Calculated properties

r2SCAN+rVV10 gives indium replacing selenium in plumboselite (Pb₃SeO₅) (1 in every 4 substituted) a M_tot per cell of 1 μ_B and a maximum local spin moment of 0.296 μ_B.
r2SCAN+SOC gives selenium replacing nitrogen (site 2 of 2) in β-ditantalum nitride (1 in every 9 substituted) an electronic density of states near the Fermi level (within about 0.4 eV) of 0.396 states/eV per atom.
vdW-DF3-opt1 gives a neutral Si-on-C antisite (site 3 of 3) in Mo4C3Si (space group Pmm2) (32-atom cell, from the pure elements) (remark: doubtful: it includes the strain energy of another functional's geometry) an energy of formation of 0.4 eV.
r2SCAN meta-GGA predicts that a neutral Nb-on-Ni antisite in NbCo4Ni (space group F-43m) (24-atom cell) has an average outward displacement of the defect's nearest neighbors of 0.046 Å and a greatest distance moved by any host atom of 0.087 Å.